## Nb_Hf in the TiN(001)/a-HfO2/TiN(001) stack with 5.2 excess O per nm², 2.6 Å from the electrode's outer plane at interface 1, at a site bonded to 1 N + 7 O, 8.6×10¹³ per cm²
PBEsol results
remark: one site in one model; only its sign was checked against measurements
ΔΦB,n (> 0 when the effective work function increases): -0.14 eV